Calculated properties

formula  symmetry  case  functional  remark  result
bimolecular gas-phase abstraction step H + SiHCl3 → SiHCl2 + HCl  -  -  transition-state theory with Eckart tunneling on ωB97M-V//ωB97X-D3(BJ)  -  log10 k_HPL at 100 °C (k in cm³/molecule/s) -21.8; log10 k_HPL at 200 °C (k in cm³/molecule/s) -19.4; log10 k_HPL at 300 °C (k in cm³/molecule/s) -17.8; log10 k_HPL at 400 °C (k in cm³/molecule/s) -16.7
Ga-Sb bond-breaking step in wet etching of GaSb (modeled by the Ga(OH)2(H2O)-SbH2 cluster) by liquid water  -  +3 explicit H2O, pure H2O, hydrolysis  PBE0-D3(BJ)/SMD//B3LYP-D4  this method missed its lab check; the metal has fewer neighbors than in many solids, so may react far more easily than its film; the metal may hold too few waters; ωB97M-V's barriers on metals are below measured ones  ΔG‡ at 25 °C (maximum rise in G from the reactants or any prior minimum) 95.0 kJ mol⁻¹; base-10 logarithm of the per-bond Eyring rate (s⁻¹) in neat water at 25 °C -3.8
N diffusion toward the bulk at the Ru(0001) surface  -  N coverage 5.2 nm⁻² (3 per cell), least strongly bound atom, lowest-energy adsorption site → lowest-energy subsurface site (depth ≤ 2.15 Å), others stay on the surface  RPBE on rescaled rev-vdW-DF2 geometries  not checked against measurements  zero-point-exclusive overall barrier height 2.81 eV
InGaZnO4 (amorphous)  -  O atom (bonded to 3 In; 3.20 Å from the defect) at an O vacancy (charge +2; the missing O was bonded to 2 In and 1 Ga; nearest metals In at 2.3 Å, Ga at 2.9 Å, In at 3.0 Å, Ga at 3.7 Å and Ga at 3.8 Å)  LAK on r2SCAN geometries  such values missed their lab check; a learned potential made the glass; the sign means little, as η is near 1  ¹⁷O NMR quadrupolar coupling parameter C_Q -3.93 MHz
diamond cubic Si  Fd-3m  S on Si's site next to interstitial O, charge 0, atom: O with 2 Si at 1.65 to 1.70 Å, part of the defect  r2SCAN ΔSCF  such values missed their lab check; one k-point can split like atoms by about 0.3 eV  O 1s binding energy minus that of interstitial oxygen in charge state 0 -0.19 eV; O 1s BE shift due to initial-state effects, relative to the O_i defect at q = 0 0.13 eV; O 1s XPS shift due to final-state effects (referenced to interstitial oxygen in the 0 charge state) -0.32 eV
bare TiN(100) surface  -  MoO2Cl2 adsorbed on a full inhibitor layer of aniline (bound by aniline → C6H6N* + ½ H2; 4.5 per nm²), less one molecule per cell,, 1.78 nm² surface unit cell  transition-state theory on optB88-vdW//r2SCAN+rVV10  not checked against measurements; with estimated vibrations  activation energy for molecular desorption from the Arrhenius equation at 400 °C 3.65 eV; log10 of the rate coefficient for molecular desorption in s⁻¹ at 250 °C -16.1; log10 of the rate coefficient for molecular desorption in s⁻¹ at 400 °C -8.3; log10 of the rate coefficient for molecular desorption in s⁻¹ at 550 °C -3.3
β-Si3N4  -  interstitial Ta, charge +3, spin 1, about S6 symmetry, nucleus: Si with 4 N at 1.71 to 1.80 Å, 3.48 Å from the atom with the most spin, mean of 6 alike  DD-PBE0 on HSE06 geometries  the isotropic part lacks core polarization  ²⁹Si isotropic hf coupling (A_xx + A_yy + A_zz)/3 -7.93 MHz; silicon-29 dipolar hyperfine coupling constant (A∥ − A_iso)/2 -0.62 MHz
Al3Y  P63/mmc  interstitial C  r²SCAN  not checked against measurements  E_f − E_f,min for C sites, Al-rich limit bounded by zero native defect formation energy 0.00 eV; E_f − E_f,min for C sites, Y-rich limit bounded by zero native defect formation energy 0.00 eV; formation energy relative to the most stable C site, at the midpoint of the chemical potential range 0.00 eV
amorphous indium gallium oxide with an atomic In:Ga ratio of 1:5  -  O atom (bonded to 3 Ga; 2.53 Å from the defect) at an O vacancy (charge 0; the missing O was bonded to 3 Ga; nearest metals Ga at 1.5 Å, Ga at 1.6 Å, Ga at 2.3 Å, In at 3.1 Å and Ga at 3.4 Å)  r²SCAN  such values missed their lab check; a learned potential made the glass  ¹⁷O NMR quadrupolar coupling parameter C_Q 6.18 MHz; η_Q 0.51
the gas-phase dissociation tBuSH⁺ → StBu + H⁺  -  parent molecule: tert-butanethiol  ωB97M-V//ωB97X-D3(BJ)  not checked against measurements  dissociation energy at 0 K 8.26 eV
gas-phase dissociative ionization e⁻ + InCp → In + Cp⁺ + 2 e⁻  -  -  PBE0-D3(BJ)//ωB97X-D3(BJ)  not checked against measurements  thermochemical threshold at 0 K 11.37 eV
ferroelectric LiNbO3  R3c  Al on Li's site  r²SCAN  -  net atomic charge of Al from Bader analysis, defect charge state +2 2.60 e
LaF3(0001)  -  reaction La* + 3 F* + HI(g) → La vacancy + LaF2I(g) + HF(g) at a top La atom (originally bonded to 9 F), 1.33 nm² cell  r2SCAN+rVV10  this method missed its lab check on which materials etch  overall reaction energy, normalized per atom removed 6.27 eV
a-SiO2 with an OH site density of 4.1 sites/nm²  -  reaction O-H* + HfCp(NMe2)3 → O-Hf(C5H5)(NMe2)2* + HNMe2 (HfCp(NMe2)3 = (cyclopentadienyl)tris(dimethylamido)hafnium) at a full inhibitor layer of bis(dimethylamino)dimethylsilane (bound by SiMe2(NMe2)2 + H* → SiC4H12N* + C2H7N; 2.1 per nm²), less one molecule per cell,, A = 1.45 nm², P = 10 Pa  transition-state theory on rev-vdW-DF2//r2SCAN+rVV10  not checked against measurements; one patch of a glass that a learned potential made; the reference layer relaxed to a lower form; the slab has a lower form; with estimated vibrations  k_B T² d ln k/dT for the reaction from the adsorbed state at 250 °C 0.18 eV; decadic logarithm of the rate coefficient in s⁻¹ for reaction out of the adsorbed state at 250 °C 10.6; base-10 logarithm of the reverse rate coefficient in s⁻¹ at 250 °C 6.2; log10 of the reaction probability per surface collision at 250 °C -1.9
bare (110) face of molybdenum  -  reaction CF3COOH → C2OF3* + O* + H* (in which further bonds part too), A = 1.12 nm², P = 10 Pa  transition-state theory on rev-vdW-DF2//r2SCAN+rVV10  this method missed its lab check on sticking probabilities  k_B T² d ln k/dT for the reaction from the adsorbed state at 250 °C 0.45 eV; decadic logarithm of the rate coefficient in s⁻¹ for reaction out of the adsorbed state at 250 °C 8.8; log10 of the reaction probability per surface collision at 250 °C 0.0
SiO2 on Si(001)  -  Si dangling bond (backed by three Si, a model of the Pb1 centre) near the interface, 0.7 Å into the Si from interface 2  HSE06  one site in one model  total spin magnetization in charge state +1 0.00 μB; closest-neighbor bond length of the Si atom, to another Si, charge state +1 2.3 Å; IAO charge of the Si atom, charge state +1 0.15 e
trigonal YOF  -  interstitial N, chemical potentials referenced to the elemental phases  HSE06  a lower state may be missing; the guest may have taken a host atom's site; not checked against measurements  formation energy at the VBM for charge state -3 15.96 eV
the gas-phase dissociative electron attachment e⁻ + SiMe3(nPr) → SiMe2(nPr)⁻ + CH3  -  -  B2GP-PLYP-D3(BJ)//ωB97X-D3(BJ)  not checked against measurements  thermochemical threshold at 0 K 3.00 eV
gas-phase ligand-exchange reaction CuI + AlH3 → CuH + AlH2I  -  -  collision-limit rate theory on ωB97M-V//ωB97X-D3(BJ)  not checked against measurements; no saddle was found, and the real rate may be far lower; the pair may be trapped as a complex  common logarithm of an upper bound on the high-pressure-limit reaction probability per collision at 100 °C -1.6; common logarithm of an upper bound on the high-pressure-limit reaction probability per collision at 200 °C -1.3; common logarithm of an upper bound on the high-pressure-limit reaction probability per collision at 300 °C -1.0; common logarithm of an upper bound on the high-pressure-limit reaction probability per collision at 400 °C -0.9
HCl on an initially clean (110) surface of InAs  -  0.64 intact molecules per nm²  r2SCAN+rVV10  -  minimum Cl-In distance between adsorbate Cl and surface In 2.85 Å; maximum adsorption-induced Cl–H bond length change 0.114 Å
vanadium–krypton neutral-atom pair in isolation  -  lowest of the calculated electronic states  scalar-relativistic r2SCAN  -  energy of the next electron configuration found above the lowest at 0.25 Å separation 0.52 eV; energy of the next electron configuration found above the lowest at 0.3 Å separation 0.96 eV; energy of the next electron configuration found above the lowest at 0.35 Å separation 0.05 eV; energy of the next electron configuration found above the lowest at 0.4 Å separation 0.05 eV; energy of the next electron configuration found above the lowest at 0.45 Å separation 0.23 eV; energy of the next electron configuration found above the lowest at 0.5 Å separation 0.51 eV
reaction Sc(N(CH3)2)2* + H* → Sc(N(CH3)2)* + HN(CH3)2* on Al/Sc-terminated Al3Sc(111)  -  -  harmonic transition-state theory on RPBE//rev-vdW-DF2  the saddle is only one stage's, and another may be higher; DFT didn't follow the whole path  log10 of the forward reaction rate per site in s⁻¹ at unit coverages and 200 °C 4.3; log10 of the forward reaction rate per site in s⁻¹ at unit coverages and 300 °C 6.1; log10 of the forward reaction rate per site in s⁻¹ at unit coverages and 400 °C 7.3; log10 of the site-normalized backward rate constant in s⁻¹ at unit coverages, 300 °C 11.3
a-HfO2 with an OH site density of 6.7 sites/nm²  -  reaction HfCl4 → HfCl3* + Cl*, A = 1.19 nm², P = 10 Pa  transition-state theory on optB88-vdW//r2SCAN+rVV10  r2SCAN+rVV10 missed its lab check on sticking probabilities; one patch of a glass that a learned potential made; the product can fall back, so it assumes a further step that takes 1 s  lg(r_net / s⁻¹) per site, competing pathways excluded, T = 150 °C -2.7; lg(r_net / s⁻¹) per site, competing pathways excluded, T = 250 °C -2.2; lg(r_net / s⁻¹) per site, competing pathways excluded, T = 350 °C -1.8; lg(r_net / s⁻¹) per site, competing pathways excluded, T = 450 °C -1.5
amorphous mixed oxide of indium, gallium and zinc in the atomic proportions 2:1:1  -  O atom (bonded to 1 In, 1 Ga and 1 Zn; 2.92 Å from the defect) at an O vacancy holding one H (charge -1; as H on metal; the missing O was bonded to 2 In and 2 Zn; nearest metals Zn at 1.5 Å, Zn at 2.1 Å, In at 2.5 Å, In at 2.5 Å and In at 2.9 Å)  r²SCAN  such values missed their lab check; a learned potential made the glass; it may ionize in a larger cell; metals trap two of the electrons, and in HSE06 such forms are almost never as stable as charge +1; includes a lasting rearrangement of the glass  ¹⁷O NMR quadrupolar coupling parameter C_Q 4.47 MHz; η_Q 0.57
zinc-blende GaAs  F-43m  Mg on Ga's site  r2SCAN with HSE06 band edges  this method missed its lab check  upper limit of the stable charge-state range 0.00 e; lowest thermodynamically stable charge state -1 e
*HCO → *CO + *H on Mo3Si(110) (Si-terminated)  -  -  harmonic transition-state theory on optB88-vdW//rev-vdW-DF2  the same calculation in rev-vdW-DF2 missed its lab check on barriers; the saddle is mainly another motion than the bond's breaking  decadic logarithm of the forward rate coefficient in s⁻¹ at 200 °C 9.2; decadic logarithm of the forward rate coefficient in s⁻¹ at 300 °C 10.1; decadic logarithm of the forward rate coefficient in s⁻¹ at 400 °C 10.7; log10 of the site-normalized backward rate constant in s⁻¹ at unit coverages, 300 °C 4.4
CuAu-ordered Ga0.5Al0.5As  -  substitutional Pb on the Al site, ordered compound, μ_i set to the pure elements  HSE06  not checked against measurements  formation energy with the Fermi level at midgap 2.07 eV; ground-state defect charge for E_F − E_V = E_g/2 1 e; formation energy at the VBM for charge state +1 1.15 eV; formation energy at the VBM for charge state 0 2.63 eV; formation energy at the VBM for charge state -1 4.43 eV
the gas-phase dissociation Cu(OAc)⁺ → Cu⁺ + OAc  -  -  ωB97M-V//ωB97X-D3(BJ)  not checked against measurements; the double hybrid and the other functionals disagree  dissociation energy at 0 K 2.76 eV
Ti5Si3(0001) slab with one N atom substituted at the Ti site 1.1 Å below its Si/Ti-terminated surface  -  N moves off-site on relaxation  rev-vdW-DF2  this method missed its lab check on pure metals; not fully relaxed; a whole plane shifted sideways, so it may depend on the slab's size  reaction energy of N-for-Ti substitution by NH3 gas, with 3/2 H2(g) and solid Ti as by-products 2.31 eV; energy of the impurity at this site relative to the same kind of site 3.8 Å deep (negative means more stable here) -0.93 eV
Al3Ti(102) surface  I4/mmm  axes: 3.8 × 3.8 × 8.6 Å  RPBE//rev-vdW-DF2  not checked against measurements  workfunction 3.89 eV
WRh3  P6_3/mmc  (11-20) single crystal, transport along [0001], fully diffuse surface scattering (p = 0)  r2SCAN + a Boltzmann size-effect model  not checked against measurements; its bulk resistivity comes from a calculation that missed its lab check  ρ(295 K) of a square wire, w = h = 5 nm 27.3 micro-ohm cm; ρ(295 K) of a square wire, w = h = 10 nm 23.6 micro-ohm cm; ρ(295 K) of a square wire, w = h = 20 nm 21.4 micro-ohm cm
amorphous indium gallium oxide with an atomic In:Ga ratio of 2:1  -  O atom (bonded to 1 In and 2 Ga; 3.42 Å from the defect) at an O vacancy (charge 0; the missing O was bonded to 1 In and 2 Ga; nearest metals Ga at 2.0 Å, In at 2.1 Å, Ga at 2.3 Å, In at 2.4 Å and In at 3.2 Å)  r²SCAN  such values missed their lab check; a learned potential made the glass  ¹⁷O NMR quadrupolar coupling parameter C_Q -2.56 MHz; η_Q 0.31